First-principles data

Calculations on an O vacancy with added 2 F near the interface of orthorhombic Hf0.5Zr0.5O2(100) on amorphous SiO2 (5.7 Å into the amorphous SiO2 from interface 1) with HISS (remark: one site in one model; not checked against measurements) yield an E_bind(2 F) referenced to free atoms, positive for binding, q = 0 for both initial and final states of 11.62 eV and a binding energy (positive if bound) relative to 2 free F atoms (Fermi level at the CBM of orthorhombic Hf0.5Zr0.5O2) of 11.62 eV. Calculations on an O vacancy decorated with 2 F atoms in the interfacial region of Al2O3 on cation-terminated In0.5Ga0.5As(001) (0.1 Å into the In0.5Ga0.5As from interface 1, the upper cation-terminated (001) face of In0.5Ga0.5As against Al2O3) with HSE06 (remark: one site in one model; not checked against measurements) yield an E_bind(2 F) referenced to free atoms, positive for binding, q = -2 for both initial and final states of 10.89 eV.